Computed values

monoclinic ZnSnSbP (Cc) by HSE06, with r2SCAN's spin-orbit correction => calculated bandgap of the photodiode absorber 0.85 eV